DFT results

FeNiRhGa (No. 216) by DFT-r2SCAN → density of states at the Fermi energy 0.98 per eV per atom
Mg<sub>4</sub>Ir<sub>3</sub>Cu (No. 139) by DFT-r2SCAN → formation enthalpy -0.29 eV per atom
C<sub>15</sub>H<sub>12</sub>N<sub>2</sub>OS (No. 2) by r²SCAN+rVV10 → absolute value of eQV_zz/h at the sulfur nucleus 25.3 MHz, highest nuclear quadrupole resonance frequency of sulfur 13.4 MHz
BaIr12B6 (R-3m) by DFT-r2SCAN → number of 5p electrons per barium atom in filled states 6.0, mean energy of the filled barium 5p states measured from the Fermi level -12.73 eV, number of 5d electrons per iridium atom in filled states 7.8, mean energy of the filled iridium 5d states measured from the Fermi level -3.80 eV, number of 2p electrons per boron atom in filled states 2.6, mean energy of the filled boron 2p states measured from the Fermi level -5.37 eV
Sc<sub>2</sub>Zn<sub>3</sub>In (No. 69) by DFT-r2SCAN → free-carrier plasma frequency 4.34 eV, root mean square (RMS) electron velocity on the Fermi surface 5.12 ×10⁵ m/s, ρλ 14.2 ×10⁻¹⁶ Ω m², lowest Drude plasma frequency 3.60 eV, highest plasma frequency ω<sub>p</sub> in any direction 5.30 eV, product of resistivity and electron mean free path along the most favourable axis 10.2 ×10⁻¹⁶ Ω m²
SrCa<sub>3</sub>Rh (No. 221) by DFT-r2SCAN → L* 77, CIE 1976 a* coordinate -1, b* 4, chroma in the CIE L*a*b* colour space 4
AgFe(SeO4)2 (C2/m) by r²SCAN+U → number of 2p electrons per oxygen atom in filled states 4.9, centre of gravity of the occupied O 2p states with respect to the top of the valence band -3.75 eV
CrNi<sub>2</sub>Ir<sub>2</sub> (No. 71) by DFT-r2SCAN → net magnetic moment μ 0.00 μB/atom